Computed values

Formula	Space group	Method	Result
K$_{2}$NpI$_{4}$Cl$_{2}$	C2/m	r²SCAN+rVV10	sizes of spin moments (with spin-orbit coupling, Np) 2.78 μB
CeCuOTe	P2$_{1}$/m	r2SCAN	sizes of spin moments (with spin-orbit coupling, Ce) 0.92 μB; net spin moment (with spin-orbit coupling) 0.99 μB per formula unit
KCr$_{2}$Te$_{4}$	P2/m	r²SCAN+rVV10	sizes of spin moments (with spin-orbit coupling, Cr) 3.07 μB; sizes of spin moments (with spin-orbit coupling, Te) 0.16 μB; net spin moment (with spin-orbit coupling) 5.55 μB per formula unit
HgNp(PO$_{4}$)$_{2}$	C2/m	r²SCAN+U	sizes of spin moments (with spin-orbit coupling, Np) 2.48 μB; net spin moment (with spin-orbit coupling) 2.87 μB per formula unit
La$_{2}$MgWO$_{6}$	P-1	r²SCAN+U	sizes of spin moments (with spin-orbit coupling, W) 0.87 μB
Mg$_{2}$MnSnO$_{6}$	R3	r²SCAN+U	sizes of spin moments (with spin-orbit coupling, Mn) 2.66 μB; net spin moment (with spin-orbit coupling) 3.00 μB per formula unit
PdPt5Ag2	I4/mmm	r2SCAN	sizes of spin moments (with spin-orbit coupling, Pt) 0.00 μB; net spin moment (with spin-orbit coupling) 0.00 μB per formula unit
WFe$_{3}$	P4/mmm	r2SCAN	sizes of spin moments (with spin-orbit coupling, W) 0.31 μB; net spin moment (with spin-orbit coupling) 6.69 μB per formula unit
K$_{2}$WF$_{6}$	P4$_{2}$/mnm	r²SCAN+U	sizes of spin moments (with spin-orbit coupling, W) 0.90 μB; net spin moment (with spin-orbit coupling) 1.94 μB per formula unit
Fe$_{13}$Ir$_{3}$	Amm2	r2SCAN	sizes of spin moments (with spin-orbit coupling, Ir) 0.68 μB; net spin moment (with spin-orbit coupling) 38.16 μB per formula unit
Ra2ScWO6	R-3m	r²SCAN+U	sizes of spin moments (with spin-orbit coupling, W) 0.41 μB
Na3Th2PuN6	C2/m	r2SCAN	sizes of spin moments (with spin-orbit coupling, Pu) 1.28 μB; net spin moment (with spin-orbit coupling) 0.95 μB per formula unit
Fe3V2Sb(PO4)6	R3	r²SCAN+U	sizes of spin moments (with spin-orbit coupling, Fe) 4.00 μB; sizes of spin moments (with spin-orbit coupling, V) 2.27 μB; net spin moment (with spin-orbit coupling) 5.00 μB per formula unit
PuCoSn	P-62m	r2SCAN	sizes of spin moments (with spin-orbit coupling, Pu) 4.64 μB; net spin moment (with spin-orbit coupling) 4.17 μB per formula unit
CrNpO$_{4}$(OH)$_{2}$	P-1	r²SCAN+U	sizes of spin moments (with spin-orbit coupling, Cr) 2.35 μB; sizes of spin moments (with spin-orbit coupling, Np) 0.25 μB; net spin moment (with spin-orbit coupling) 2.98 μB per formula unit
Tl$_{3}$Sc$_{2}$PaS$_{6}$	C2/m	r²SCAN+rVV10	sizes of spin moments (with spin-orbit coupling, Pa) 0.69 μB; net spin moment (with spin-orbit coupling) 0.92 μB per formula unit